Computed values

r2SCAN+rVV10 run on melt-quenched amorphous SiO2–B2O3–ZrO2 (59.4 mol% SiO2, 14.3 mol% B2O3, 26.3 mol% ZrO2) (remark: a learned potential made the glass) finished: volumetric mass density = 2.893 g/cm3, Young's modulus (Y) = 60.9 GPa, average cation coordination = 4.16, average distance between bonded atoms = 1.716 Å, formation energy per atom (E_form) = -3.00 eV per atom
r²SCAN run on amorphous La91Zr9 oxide (remark: a learned potential made the glass) finished: low-frequency dielectric constant = 26.2
r²SCAN run on amorphous Ge39Te39S22 (remark: a learned potential made the glass) finished: low-frequency dielectric constant = 20.3
r²SCAN run on a-Co66B24C10 (at.%) (remark: a learned potential made the glass) finished: volumetric mass density = 7.913 g/cm3, average coordination number Z = 11.3, average distance between bonded atoms = 2.317 Å, formation energy per atom (E_form) = 0.0992 eV per atom
r2SCAN with HSE06's shift run on melt-quenched amorphous La2O3–SrO (47.1 mol% La2O3, 52.9 mol% SrO) (remark: a learned potential made the glass) finished: theoretical optical band gap (Tauc) = 4.40 eV, index of refraction (n) for 633 nm light = 1.978
r²SCAN run on melt-quenched amorphous Ta2O5–Al2O3–TiO2 (60.2 mol% Ta2O5, 25 mol% Al2O3, 14.8 mol% TiO2) (remark: a learned potential made the glass) finished: low-frequency dielectric constant = 14.3
r²SCAN run on melt-quenched amorphous HfO2–Al2O3–La2O3–ZrO2 (73.7 mol% HfO2, 12.3 mol% Al2O3, 4.7 mol% La2O3, 9.4 mol% ZrO2) (remark: a learned potential made the glass) finished: low-frequency dielectric constant = 17.5
r²SCAN run on amorphous Al57Zr22Hf21 oxynitride with 33% N (remark: a learned potential made the glass) finished: low-frequency dielectric constant = 16.3
r2SCAN+rVV10 run on melt-quenched amorphous Y2O3–Nb2O5–HfO2 (35.7 mol% Y2O3, 23 mol% Nb2O5, 41.3 mol% HfO2) (remark: a learned potential made the glass) finished: volumetric mass density = 6.201 g/cm3, Young's modulus (Y) = 113 GPa, average cation coordination = 6.38, average distance between bonded atoms = 2.178 Å, formation energy per atom (E_form) = -3.54 eV per atom
r2SCAN with HSE06's shift run on melt-quenched amorphous ZrO2–HfO2–Sc2O3–Ta2O5 (67.1 mol% ZrO2, 17.3 mol% HfO2, 8.1 mol% Sc2O3, 7.5 mol% Ta2O5) (remark: a learned potential made the glass) finished: theoretical optical band gap (Tauc) = 4.94 eV, index of refraction (n) for 633 nm light = 2.174
r2SCAN with HSE06's shift run on melt-quenched amorphous Ge35Te34Se31 (at.%) (remark: a learned potential made the glass) finished: index of refraction (n) for 1550 nm light = 3.691
r²SCAN run on melt-quenched amorphous As38Te15Se47 (at.%) (remark: a learned potential made the glass) finished: low-frequency dielectric constant = 14.2